Calculations on an O atom (bonded to 2 In and 1 Zn; 3.75 Å from the defect) at interstitial H (charge +1; as a hydroxyl; nearest metals Ga at 2.3 Å, Zn at 2.5 Å, Zn at 2.6 Å, Ga at 2.6 Å and Zn at 2.8 Å) in amorphous phase of InGaZnO4 (270 K/ps quench) with LAK on r²SCAN geometries (remark: such values missed their lab check; a learned potential made the glass; includes a lasting rearrangement of the glass) yield an oxygen-17 quadrupolar coupling C_Q of 5.32 MHz. With r²SCAN on r²SCAN+rVV10 geometries, we obtain for a surface Hf atom (bonded to 6 O, and to O of the adsorbate; 3.2 Å below the adsorbate-free surface's top heavy atom) beside intact adsorbed HCOOH on am-HfO2 with a surface OH concentration of 6.7 per nm² (coverage = 0.84/nm2) (remark: one small patch, and a learned potential made the glass; at best metastable, as a reacted form is lower) a ground-state Bader charge of Hf of 2.65 e and a Bader charge on Hf in the core-hole state, including the charge of the hole of 2.79 e. With DLPNO-CCSD(T)/CBS//B3LYP-D4 plus ωB97M-V/SMD solvation, we obtain for the SiON wet-etch step in which HF2⁻ cleaves the Si-O bond of the model cluster Si(NH2)(OH)2-OSiH3 in water (explicit solvation by 3 further H2O, 1 mol dm⁻³ etchant, by an associative mechanism) (remark: this method missed its lab check; probably overstates the barrier, as another protonated group would leave first) an overall free-energy barrier ΔG‡ (25 °C, largest climb from the reactants or any earlier minimum) of 62.4 kJ mol⁻¹ and a log10 of the reaction rate per bond in 1/s from the Eyring equation at 25 °C with 1 M etchant of 1.9. With HSE06, we obtain for interstitial C in monoclinic ZrO2 in P21/c (charge -1, spin 1/2, about C1 symmetry, nucleus: Zr with 7 O at 2.13 to 2.33 Å and 1 C at 2.19 Å, 2.19 Å from the atom with the most spin) (remark: this charge is never the stable one; the isotropic part lacks core polarization) an axial hyperfine parameter b of ⁹¹Zr (defined by A∥ = a + 2b) of -3.39 MHz. Calculations on the vapor-phase conversion of RhCl(PF3)2 and Si2H6 into RhH(PF3)2 and SiH3SiH2Cl by exchange of ligands with r²SCAN-D4//ωB97X-D3(BJ) (remark: not checked against measurements; the saddle lies below the separated products) yield a 298 K activation enthalpy for the singlet channel measured from the separated-reactant asymptote of -66.8 kJ mol⁻¹. Calculations on the initially bare anatase TiO2(101) surface at an adsorbed HCl coverage of 5.2 nm⁻² (A = 1.16 nm² per surface cell) with rev-vdW-DF2//r²SCAN+rVV10 yield a vacuum level shift relative to the unmodified surface, referenced to the electrostatic potential deep in the slab of 0.68 eV. With scalar-relativistic ωB97M-V, we obtain for the isolated neutral Cs–Ir diatomic system (lowest electronic state found, relative to the separated-atom limit) (remark: not checked against measurements) an E_int at R = 0.4 Å of 8891.3 eV, an E_int at R = 0.45 Å of 6193.6 eV, an E_int at R = 0.5 Å of 4471.0 eV, an E_int at R = 0.6 Å of 2489.3 eV, an E_int at R = 0.7 Å of 1437.5 eV and an E_int at R = 0.8 Å of 860.2 eV. With HSE06, we obtain for Cr(Si) in β-Si3N4 (net spin moment: 1 μB for charge +1, 2 μB for charge 0) (remark: such values missed their lab check) a free-to-bound emission linewidth at 0 K (electron capture in charge state +1) of 0.61 eV. Calculations on gaseous acnac (name: the neutral radical of the 4-methylamino-3-penten-2-onato ligand) with PBE0-D3(BJ)//ωB97X-D3(BJ) (remark: this method's mean absolute error is over its lab check's limit) yield an adiabatic EA of 2.21 eV. Calculations on dicarbonyl(methylcyclopentadienyl)(nitrosyl)molybdenum adsorbed on a full inhibitor layer of bis(dimethylamino)dimethylsilane (bound by SiMe2(NMe2)2 → SiC6H17N2* + ½ H2; 2.0 per nm²) on bare molybdenum(110) (slab cell with a surface area of 1.54 nm²) with transition-state theory on rev-vdW-DF2//r²SCAN+rVV10 (remark: not checked against measurements; with estimated vibrations) yield a common logarithm of k_des in s⁻¹ for the molecularly adsorbed species leaving intact at 150 °C of 12.1. Calculations on a 5-atom Pd cluster on α-cristobalite SiO2(101) with 4.9 single silanols per nm² (lowest form found, unreacted with the surface) with r²SCAN+rVV10 (remark: this method missed its lab check; may include a change of the surface itself; rests on an intact structure that is metastable against reacting with the surface; the program warned about an electronic state) yield an energy required to break up into separate 3- and 2-atom clusters on the surface of 2.63 eV. Calculations on gaseous GeF4(PMe3) (name: tetrafluoro(trimethylphosphine)germanium) with ωB97M-V//ωB97X-D3(BJ) (remark: not checked against measurements) yield a vertical ionization energy of 10.36 eV, an adiabatic IP (cation fragments into a weakly bound complex) of 8.47 eV, an AEA to a weakly bound anionic complex of fragments of 1.01 eV and a vertical detachment energy of the anion (weakly bound fragments) of 4.04 eV. Calculations on Ru(i) in alpha-GaN with HSE06 yield a shortest Ru–N bond length, q = +2 of 2.18 angstrom and a shortest Ru–N bond length, q = 0 of 1.80 angstrom. Calculations on an In atom (neighbours O at 2.07, 2.07, 2.16, 2.19 and 2.37 Å; nearest metal In at 3.31 Å; 2.62 Å from the defect) at an O vacancy (charge +1; the missing O was bonded to 4 In; nearest metals In at 2.1 Å, In at 2.2 Å, In at 2.6 Å, In at 2.6 Å and In at 3.7 Å) in In-Ga-Zn oxide (amorphous, 3:1:1 metal atomic ratio) with r2SCAN (remark: a learned potential made the glass; it may ionize in a larger cell; this form is never the stable one in HSE06) yield a s-like net spin within the atom's PAW radius of 0.005 electrons, a p-orbital spin population in the atom's PAW sphere of 0.001 electrons and a d-projected spin population within the atomic PAW sphere of 0.001 electrons. With PBEsol (partly with r²SCAN force constants) + T-matrix and Boltzmann transport, we obtain for Hf(Ga) in corundum-type Ga2O3 (direction-averaged, q = +1, n_def = 1e20 cm⁻³, carrier-phonon scattering not included) (remark: the same calculation in r2SCAN missed its lab check on dopants that give free carriers; the defect's scattering is probably a little low) a 300 K lattice thermal conductivity with phonon MFPs boundary-limited to 20 nm of 5.18 W/m-K, a 300 K lattice thermal conductivity with phonon MFPs boundary-limited to 100 nm of 7.56 W/m-K and a 300 K lattice thermal conductivity with phonon MFPs boundary-limited to 1000 nm of 10.8 W/m-K. Calculations on gaseous HfF(NH3)⁺ (singlet, cation of: amminefluorohafnium) with ωB97M-V//ωB97X-D3(BJ) (remark: spin-contaminated) yield an E(triplet) − E(singlet) of 0.39 eV. With r2SCAN, we obtain for Mg migration by the interstitial mechanism in TaSi2 in P6222 a Bader charge on Mg at the saddle point of 1.53 e, a local magnetic moment on Mg in the transition state of 0.0 Bohr magnetons, a saddle-point relaxation volume of 21.6 Å^3, a closest Mg-Si contact in the saddle-point configuration of 2.31 angstrom and a closest Mg-Ta contact in the saddle-point configuration of 2.58 angstrom. With rev-vdW-DF2//r²SCAN+rVV10, we obtain for the reaction SiMe3(OMe) → C4H11OSi* + H* (by C-H scission, with the H going to the surface's N; SiMe3(OMe) = methoxytrimethylsilane) on clean (100) surface of TiN (slab cell with a surface area of 1.16 nm²) (remark: r2SCAN+rVV10 missed its lab check on barriers) an E_a from the adsorbed state of 1.03 eV and a ΔE_TS (vs. separated reactants) of 0.19 eV. Calculations on Na(i) in tetragonal rutile SnO2 with HSE06 yield a shortest Na–O bond length, q = +1 of 2.02 angstrom. With r²SCAN on HSE06 geometries, we obtain for a nearest-neighbor H(i)–H(i) pair in wurtzite AlN (charge -1, spin 1/2, about C3v symmetry, nucleus: H with 3 Al at 1.75 to 1.76 Å, part of the defect, 2.22 Å from the atom with the most spin) (remark: this charge is never the stable one) a ¹H Fermi contact coupling of 10.3 MHz, an electron–nuclear dipolar coupling A_dip of ¹H (A∥ = A_iso + 2A_dip) of 3.85 MHz and a Voronoi atomic spin population ρ of 0.003 electrons. With r2SCAN, we obtain for a peroxide defect (q = +2) formed by hole self-trapping in amorphous Ga-Zn oxide with Ga:Zn = 1:1 (in a few-Å radius around an O site at the VB edge, original nearest neighbors Zn 1.89 Å, Zn 1.90 Å, Zn 1.91 Å) (remark: a learned potential made the glass; not checked against measurements, and a related check on crystals missed; a single hole may be bound too weakly; one site in one model; a lower form of another sort isn't counted; the holes would rather be in the valence band) an effective U of the defect of -0.03 eV. With LAK on r²SCAN geometries, we obtain for an O atom (of a hydroxyl; neighbours Ga at 2.06 Å (which has 5 O), In at 2.25 Å (5 O); H at 0.980 Å; 0.98 Å from the defect) at interstitial H (charge -1; as a hydroxyl; nearest metals Ga at 2.5 Å, In at 2.6 Å, Ga at 2.8 Å, In at 3.2 Å and In at 3.3 Å) in amorphous In-Ga-O with In:Ga = 1:1 (remark: such values missed their lab check; a learned potential made the glass; metals trap two of the electrons, and in HSE06 such forms are almost never as stable as charge +1) an oxygen-17 quadrupolar coupling C_Q of -5.39 MHz and a quadrupolar asymmetry of 0.56. Calculations on oxygen interstitial defect in a-Ga-Zn-O, Ga/Zn = 5/1 (at a site where it rests at charge 0 as a peroxide ion, with O bonded to Ga at 1.90 Å, Ga at 2.23 Å, Zn at 2.36 Å, and O bonded to Ga at 1.96 Å, Ga at 2.08 Å) with HSE06 (relaxed in HSE06) (remark: a learned potential made the glass; not checked against measurements, and a related check on crystals missed; the RPA puts such levels lower in energy; one site in one model) yield a (0/2−) level's depth below the conduction band minimum of 1.83 eV. Calculations on the gas-phase ion-pair formation e⁻ + SiH3CH2SiH2Me → CH3SiH2CH2SiH2⁺ (rearranged) + H⁻ + e⁻ (parent molecule: 1,3-disilabutane) with ωB97M-V//ωB97X-D3(BJ) (remark: not checked against measurements) yield a thermodynamic threshold (T = 0 K) of 9.33 eV. With B3LYP-D4/C-PCM, we obtain for the intermediate in the aqueous cleavage of the Si-O bond of Si(OH)3-OB(OH)2 (a cluster model of borosilicate glass) by F⁻ (3 further explicit waters, etchant at 1 mol/L, associative path; at this point: adduct) a distance between the central Si and the leaving O of 1.726 angstrom, a length of the new Si-F bond of 1.757 angstrom and an angle of the new bond relative to the bond to the leaving group of 178 degrees. With B2GP-PLYP-D3(BJ)//ωB97X-D3(BJ), we obtain for the MnS + S⁺ + 2e⁻ channel in the electron ionization of gas-phase MnS2 (remark: not checked against measurements) a thermodynamic threshold (T = 0 K) of 13.13 eV. With HSE06 + Boltzmann transport with a constant mean free path, we obtain for CaNi2Zn3 in P6/mmm (r2SCAN structure) (remark: not checked against measurements) a transverse ordinary magnetoresistance Δρ/ρ_0 (three-axis mean, B × mean free path = 100 T·nm) of 8.0 %, a transverse ordinary magnetoresistance Δρ/ρ_0 (three-axis mean, B × mean free path = 1000 T·nm) of 100 %, an orbital LMR at B × MFP = 100 T nm (mean of three axes) of 3.6 % and an orbital LMR at B × MFP = 1000 T nm (mean of three axes) of 41 %. With optB88-vdW//rev-vdW-DF2, we obtain for H loss from CH3CH2CH2C* to give CH3CH2CHC* and H* on the Si-terminated (10-11) facet of hexagonal-phase MoSi2 (remark: not checked against measurements) a ΔE_r (each adsorbed species calculated separately) of -0.13 eV. Calculations on an In atom (neighbours O at 2.16, 2.19, 2.22, 2.22, 2.25 and 2.31 Å; nearest metal Zn at 3.33 Å; 5.82 Å from the defect) at an O vacancy (charge +1; the missing O was bonded to 4 In; nearest metals In at 1.9 Å, In at 2.2 Å, In at 2.7 Å, In at 2.7 Å and Zn at 3.1 Å) in amorphous In-Zn oxide (In:Zn = 1:1) with r2SCAN (remark: a learned potential made the glass; it may ionize in a larger cell; this form is never the stable one in HSE06) yield a s-like net spin within the atom's PAW radius of 0.003 electrons, a p-orbital spin population in the atom's PAW sphere of 0.001 electrons and a d-projected spin population within the atomic PAW sphere of 0.000 electrons. With rev-vdW-DF2, we obtain for the SiBr* + H* → HBr* + Si* step on the Si-terminated (10-12) facet of NbSi2 (remark: the saddle has no imaginary mode on a rigid slab) a TS Si···Br distance (bond cleavage) of 3.11 angstrom, a d_TS(Br-H), forming bond of 1.50 angstrom, a Q_ads^TS (Bader, net) of -0.35 e and a ZPE correction to the forward barrier of -0.04 eV. With rev-vdW-DF2, we obtain for cyclo[CH(CH2CH3)CH2CH2CH2CH2]* + * → cyclo[C(CH2CH3)CH2CH2CH2CH2]* + H* over Rh(111) a TS C···H distance (bond cleavage) of 1.59 angstrom, a magnitude of the TS imaginary frequency with the slab atoms held fixed of 861 cm⁻¹, a Q_ads^TS (Bader, net) of 0.01 e and a ZPE correction to the forward barrier of -0.17 eV. With r²SCAN+rVV10//rev-vdW-DF2, we obtain for the reaction Ir(EtCp)* + H* → Ir* + EtCpH* on Ir(111) (EtCpH: 1-ethylcyclopentadiene) (remark: the same calculation in rev-vdW-DF2 missed its lab check; the path may rise further; only an estimate, as no saddle converged) an activation barrier with respect to the separately adsorbed reactants of 1.97 eV.